Compound  Symmetry  System  Method  Remark  Result
tantalum  No. 136  substitutional Ni impurity (Ni_Ta), most stable of the symmetry-inequivalent sites  r²SCAN  -  Bader charge of Ni -1.11 e; magnetic moment of Ni 0 μB; relaxation volume -9.1 Å³; shortest Ni-Ta distance 2.60 Å
3-atom Re cluster on the bare RuO2(110) surface  -  lowest-energy structure found, surface reactions included  r2SCAN+rVV10  this method missed its lab check; it reacts with the surface, and a lower structure may well be missing; the slab's magnetism may be an artefact  binding energy per atom against isolated adatoms (positive if bound) 0.24 eV; energy per atom relative to the bulk metal 0.88 eV; binding energy per atom against free atoms (positive if bound) 7.08 eV
(110) rs-MgO/rs-ZnO SL  -  2 and 1 cation planes in turn, stress-free, space group Immm, pseudocubic axes a ≤ b, single domain at 0 K and fixed strain  GGA-PBEsol  not checked against measurements; r2SCAN+rVV10 misses the rise in permittivity seen in real (Be,Mg)O films  mean static permittivity 13.9; static permittivity normal to the layers 13.2; static permittivity along a 14.0; static permittivity along b 14.0; static permittivity along c 13.7
OH-terminated α-cristobalite SiO2(101), 4.9 single SiOH/nm²  -  reaction O-Co(C5H5)* + MeOH → O-Co(OMe)* + CpH (co-reactant's ligand exchange; following O-H* + CoCp2 → O-Co(C5H5)* + CpH; the grafted Co is bonded to one O and one OH of the surface), periodic surface cell, 1.63 nm²  rev-vdW-DF2//r2SCAN+rVV10  not checked against measurements; the reference surface isn't in its lowest form; the reference surface relaxed to a lower form  reaction energy (from the separated reactants to the separated products) 0.44 eV; reaction energy (from the separated reactants to the adsorbed products, before desorption) -0.54 eV; desorption energy of the gaseous product 0.98 eV
fcc Rh symmetric tilt Σ5 (310)/[001] GB with Mg solute  -  replacing Rh at the most compressed boundary site, coverage of one solute atom per 0.91 nm²  r²SCAN  this method missed its lab check  segregation energy from a substitutional site in bulk Rh (negative if bound) -0.06 eV
the reaction CH2CHCHN(CH2)CH2* → CH2NCH2* + CH2CHCH* on Si-terminated NiSi2(111) precovered with 7.8 O per nm²  -  1.15 nm² cell  harmonic transition-state theory on r2SCAN+rVV10//rev-vdW-DF2  the same calculation in rev-vdW-DF2 missed its lab check on clean surfaces' barriers; the surface itself rearranges; the layer rearranges into a lower form than its reference; an adsorbed state may be short-lived; the layer has a lower arrangement that the search missed; counts from the reactant's rearranged layer; the search may have missed a lower arrangement of the layer; may include a further rebuilding of the surface  log10 of the forward rate constant in s⁻¹ (200 °C) -1.5; log10 of the forward rate constant in s⁻¹ (300 °C) 1.1; log10 of the forward rate constant in s⁻¹ (400 °C) 3.0
vacancy-compensated Gd-doped Pca2₁ HfO2, Gd on 6.25% of cation sites and vacancies on 1.56% of O sites  -  (111)-oriented film at 0% epitaxial strain, biaxial, one Hf30Gd2O63 special quasirandom structure, uniform switching through the Pbcm phase, oxygen ions passing through the cation planes  r2SCAN+rVV10  4f levels left out  volume per cation site (at the transition state) 33.05 Å³; calculated band gap (at the transition state) 3.86 eV
β-Si3N4(0001) carrying 6.0 Si–H/nm² and 6.0 NH/nm²  -  recoil ejection of SiH from the surface, outward momentum normal to the surface imparted to the entire SiH moiety, attached via 3 Si–N bonds with its Si lying 1.16 Å beneath the topmost atom, 1.50 nm² simulation cell, 0 K  r²SCAN  not checked against measurements  frozen-atom removal energy (to take neutral SiH far away with every atom frozen) 13.26 eV
In_2 cluster on the clean W-terminated WC(0001) surface  -  putative global minimum, unreacted with the surface  r2SCAN+rVV10  this method missed its lab check  binding energy per atom against isolated adatoms (positive if bound) 0.19 eV; energy to detach one atom as an isolated adatom 0.37 eV; binding energy per atom against free atoms (positive if bound) 3.20 eV
V_As–2H complex near the Al2O3/As-terminated GaAs(001) interface  -  at a depth of 0.7 Å in GaAs, measured from interface 1 between its upper As-terminated (001) face and Al2O3  HSE06  one site in one model; includes a wider rearrangement of the stack; the defect moves or rebonds away from this site; not checked against measurements  binding energy (positive if bound) relative to 2 free H atoms (charge -1 before and after) 5.56 eV; binding energy (positive if bound) relative to 2 free H atoms (Fermi level at mid-gap of GaAs) 5.56 eV; binding energy (positive if bound) relative to 2 free H atoms (Fermi level at the CBM of GaAs) 5.56 eV
scission of surface-bound SiH2N(CH3)2 into surface-bound N(CH3)2 and SiH2 on the Co/Si termination of CoSi2(110)  -  -  harmonic transition-state theory on optB88-vdW//rev-vdW-DF2  the same calculation in rev-vdW-DF2 missed its lab check on barriers; the saddle has no imaginary mode on a rigid slab; the barrier may be too low, as DFT didn't follow the whole path  log10 of the forward rate constant in s⁻¹ (200 °C) 6.7; log10 of the forward rate constant in s⁻¹ (300 °C) 7.9; log10 of the forward rate constant in s⁻¹ (400 °C) 8.8; log10 of the backward rate constant in s⁻¹ (300 °C, per site at unit coverages) 6.4
reaction SiHCl3* → SiCl3* + H* on Si-terminated MnP-type RhSi(011) (axes b < a < c) precovered with 7.6 Cl per nm²  -  cell cross-section 1.58 nm^2  rev-vdW-DF2  the layer rearranges into a higher form than its reference, and a lower one may exist  Si-H distance in the transition state (breaking bond) 1.61 Å; magnitude of the transition state's imaginary frequency (rigid slab) 95 cm-1; net Bader charge on the adsorbate in the transition state 0.02 e; zero-point correction to the forward barrier -0.04 eV
decomposition of surface-bound H2O to surface-bound OH and H on Mo(321) with 3.6 coadsorbed N(CH3)2 per nm²  -  cell cross-section 1.11 nm^2  r2SCAN+rVV10//rev-vdW-DF2  not checked against measurements  reaction energy (each species adsorbed separately) -2.09 eV
ZnO (P63mc) with I on 1.39% of the O sites (5.9×10²⁰ cm⁻³)  -  periodic array of neutral dopants, at the undoped r2SCAN lattice, no spin-orbit coupling  TASK on r2SCAN geometries  the same calculation in HSE06 missed its lab check  calculated change in the band gap (undoped host with as many electrons in jellium) -0.029 eV; rise of the absorption edge (undoped host with as many electrons in jellium) 0.857 eV; optical effective mass (undoped host with as many electrons in jellium) 0.397 m_e; unscreened plasma energy (undoped host with as many electrons in jellium) 1.43 eV
Mo3Al  No. 223  Re diffusion via vacancies, at a Mo lattice site with a paired Mo vacancy, rich limits bounded by the pure elements or by spontaneously forming vacancies, no competing compounds included  RPBE on r2SCAN geometries  the same calculation in r2SCAN missed its lab check; an upper bound; diffusion in real samples may be far faster  activation energy of diffusion with equilibrium vacancies (Mo-rich) 6.19 eV; activation energy of diffusion with equilibrium vacancies (Al-rich) 5.89 eV
F-covered Pd(111) (1.0 F atoms per nm² on the terrace)  -  etch step *PdF + *F → PdF2(g) (the Pd is an adatom, and takes F from the terrace), 1.05 nm^2 surface supercell  RPBE//r2SCAN+rVV10  not checked against measurements; its electronic state is in doubt; the open-shell product is less sure  reaction energy (to the separated products) 1.11 eV; desorption energy of the gaseous product 1.93 eV
hafnium oxide  No. 29  N at the O position (N_O), 3-fold Hf-coordinated O site, mean distance 2.10 Å, total magnetic moment 0 μB for q = +1 and 1 μB for q = 0  HSE06  a lower electronic state was found; such values missed their lab check  relaxation energy (charge +1, from the geometry of charge 0) 2.13 eV; relaxation energy (charge 0, from the geometry of charge +1) 4.20 eV
HfO2:Y,P (6.25 and 6.25 cat%, respectively) in the monoclinic P21/c phase  -  no applied stress, one SQS realization with cell contents Hf28Y2P2O64  r2SCAN+rVV10  not checked against measurements  shortest edge of the pseudocubic cell 5.146 Å; middle edge of the pseudocubic cell 5.150 Å; longest edge of the pseudocubic cell 5.348 Å
gaseous FeOBr2  -  name: dibromooxoiron  binary-encounter-Bethe (BEB) theory on G0W0 levels//ωB97X-D3(BJ)  not checked against measurements  electron-impact ionization rate coefficient (Maxwellian electrons, kT = 2 eV) 2.9e-16 m³/s; electron-impact ionization rate coefficient (Maxwellian electrons, kT = 3 eV) 2.6e-15 m³/s; electron-impact ionization rate coefficient (Maxwellian electrons, kT = 5 eV) 1.8e-14 m³/s; electron-impact ionization rate coefficient (Maxwellian electrons, kT = 10 eV) 9.1e-14 m³/s
anatase TiO2 with 1 Y for Ti and 1 Sb for Ti in 16 formula units  -  lowest arrangement found, stress-free, space group C2, the ideal anatase cell's axes a ≤ b  PBEsol on r2SCAN+rVV10 geometries  this method missed its lab check  optical permittivity along a 6.31; optical permittivity along b 6.31; optical permittivity along c 5.80
corundum (alumina)  -  La–Zr defect pair (La_Al–Zr_Al), charge -1, spin 1, about C1 symmetry, nucleus: O with 2 Al at 1.73 to 1.82 Å, 1 Zr at 2.09 Å and 1 La at 2.40 Å, 2.09 Å from the atom with the most spin  PBEsol on HSE06 geometries  -  isotropic ¹⁷O hyperfine coupling a 3.82 MHz; axial ¹⁷O hyperfine coupling b (A∥ = a + 2b) 1.32 MHz; quadrupole coupling eQVzz/h of ¹⁷O -1.90 MHz; net spin on the atom (in its Voronoi cell) 0.094 electrons
lone W adatom on an octahedrally coordinated (1T) PtS2 monolayer  -  -  r2SCAN+rVV10  this method missed its lab check on metal adatoms; the adatom is metastable, as it's lower once it enters or rearranges the surface; the program warned about an electronic state  adsorption energy from the free atom (negative if bound) -3.835 eV
GeO2/Ge(001) stack  -  Ge atom (bonded to 4 Ge at 2.48 to 2.59 Å; 1.3 Å into the Ge from the interface) in a stack  PBEsol ΔSCF on HSE06 geometries  atoms' shifts narrowly missed their lab check; one small model of the interface  core-level Ge 2p binding-energy shift (relative to the mean line inside the Ge) 0.17 eV; initial-state part of the Ge 2p shift (relative to the mean line inside the Ge) 0.15 eV; final-state (screening) part of the Ge 2p shift (relative to the mean line inside the Ge) 0.02 eV
copper (100) surface, bare before adsorption, with 7.9 × 10¹⁴ S atoms/cm² adsorbed  -  reaction H2S(g) → S(surface) + H2(g), 1.01 nm^2 surface supercell  RPBE//r2SCAN+rVV10  r2SCAN+rVV10 missed its lab check  mean reaction energy (from zero up to this coverage) -0.66 eV